DFT results

r²SCAN predicts that CsGeBrI2 (space group P4/mmm, #123) has a Voigt–Reuss–Hill shear modulus of 13.35 GPa, an E_Hill of 33.23 GPa, a single-crystal elastic constant C11 of 48.01 GPa, a single-crystal elastic constant C12 of 5.98 GPa and a single-crystal elastic constant C13 of 9.97 GPa. PET-MAD-S 1.6 (machine-learned potential) predicts that HfNbCN (space group P4/mmm) has a Voigt–Reuss–Hill shear modulus of 148.4 GPa, an E_Hill of 371.6 GPa, a single-crystal elastic constant C11 of 458.8 GPa, a single-crystal elastic constant C12 of 215.8 GPa, a single-crystal elastic constant C13 of 91.60 GPa and a single-crystal elastic constant C33 of 529.7 GPa. Experiment gives AgCl (Fm-3m) a Young's modulus of 20 GPa. Experiment gives AgCl (rock salt, Fm-3m) a shear modulus of 7.94 GPa (295 K, Hill average of single-crystal elastic constants, ultrasonic pulse). GFN1-xTB (tight binding) gives AgCl (space group P63mc) a Voigt–Reuss–Hill shear modulus of 5.42 GPa, an E_Hill of 15.57 GPa, a single-crystal elastic constant C11 of 47.47 GPa, a single-crystal elastic constant C12 of 37.76 GPa and a single-crystal elastic constant C13 of 36.58 GPa. PET-OMAD-S (machine-learned potential) gives B3 MgTe a Voigt–Reuss–Hill shear modulus of 9.08 GPa, an E_Hill of 25.33 GPa, a single-crystal elastic constant C11 of 46.53 GPa, a single-crystal elastic constant C12 of 37.19 GPa, a single-crystal elastic constant C44 of 14.13 GPa and a Poisson's ratio (Voigt–Reuss–Hill average) of 0.395. SevenNet-0+D3(BJ) (machine-learned potential) gives yttrium scandium gallium nitride (YScGaN3) (space group P3m1, #156) a Voigt–Reuss–Hill shear modulus of 73.93 GPa, an E_Hill of 198.2 GPa, a single-crystal elastic constant C11 of 297.3 GPa, a single-crystal elastic constant C12 of 167.2 GPa, a single-crystal elastic constant C13 of 147.5 GPa and a single-crystal elastic constant C33 of 349.1 GPa. MACE-MPA-0 (machine-learned potential) gives Mn2Co4GaSi (space group R-3m) a Voigt–Reuss–Hill shear modulus of 101.1 GPa, an E_Hill of 256.8 GPa, a single-crystal elastic constant C11 of 353.9 GPa, a single-crystal elastic constant C12 of 115.7 GPa, a single-crystal elastic constant C13 of 86.10 GPa and a single-crystal elastic constant C33 of 389.7 GPa. MACE-MPA-0 (machine-learned potential) predicts that PbCNi3 (space group Pm-3m, #221) has a Voigt–Reuss–Hill shear modulus of 41.50 GPa, an E_Hill of 114.2 GPa, a single-crystal elastic constant C11 of 231.9 GPa, a single-crystal elastic constant C12 of 115.1 GPa, a single-crystal elastic constant C44 of 32.92 GPa and a Poisson's ratio (Voigt–Reuss–Hill average) of 0.376. PET-OMat-S (machine-learned potential) predicts that In4Al2As3Sb3 (space group P3m1, #156) has a Voigt–Reuss–Hill shear modulus of 23.87 GPa, an E_Hill of 60.95 GPa, a single-crystal elastic constant C11 of 81.48 GPa, a single-crystal elastic constant C12 of 30.02 GPa, a single-crystal elastic constant C13 of 24.14 GPa and a single-crystal elastic constant C33 of 89.58 GPa. PET-OMat-S (machine-learned potential) predicts that intermetallic Mn3Ir3Sn2 (space group P4mm, #99) has a Voigt–Reuss–Hill shear modulus of 65.09 GPa, an E_Hill of 166.2 GPa, a single-crystal elastic constant C11 of 179.8 GPa, a single-crystal elastic constant C12 of 68.34 GPa, a single-crystal elastic constant C13 of 111.7 GPa and a single-crystal elastic constant C33 of 191.8 GPa. GGA-PBEsol predicts that GdYN2 (space group P-6m2) has a Voigt–Reuss–Hill shear modulus of 47.36 GPa, an E_Hill of 127.2 GPa, a single-crystal elastic constant C11 of 175.2 GPa, a single-crystal elastic constant C12 of 143.7 GPa, a single-crystal elastic constant C13 of 71.93 GPa and a single-crystal elastic constant C33 of 287.3 GPa. PET-OMat-S (machine-learned potential) gives Ru4SiGe3 (space group R3, #146) a Voigt–Reuss–Hill shear modulus of 74.62 GPa, an E_Hill of 195.6 GPa, a single-crystal elastic constant C11 of 290.6 GPa, a single-crystal elastic constant C12 of 122.6 GPa, a single-crystal elastic constant C13 of 102.1 GPa and a single-crystal elastic constant C33 of 316.5 GPa. MACE-MPA-0 (machine-learned potential) gives PtCo2NiSi4 (space group Pm) a Voigt–Reuss–Hill shear modulus of 83.37 GPa, an E_Hill of 217.0 GPa, a Poisson's ratio (Voigt–Reuss–Hill average) of 0.301, a vL (polycrystal) of 6.079 km/s, a shear sound speed (polycrystalline) of 3.243 km/s and a Debye temperature (elastic) of 462.6 K.